Task: estimate the r2SCAN, from the Fermi surface result for Nb₄VTe₄ (I4/m, tetragonal).
Answer: mean intraband plasma frequency 1.34 eV

Q: What does r2SCAN+rVV10 give for CaSnS₂ (P4/nmm, tetragonal)?
A: The theoretical band gap is 0.53 eV.

Task: estimate the r²SCAN result for Ca3SbN (Pm-3m).
Answer: high-frequency dielectric constant 8.63, lowest zone-centre optical mode frequency 115 1/cm, top of the phonon spectrum at Γ with the LO–TO correction applied 428 1/cm and mean polar phonon frequency 145 1/cm

Task: estimate the HSE06+D3 result for Ga(NH₂)F₂ (Amm2, orthorhombic).
Answer: magnetization M 0.00 Bohr magnetons per atom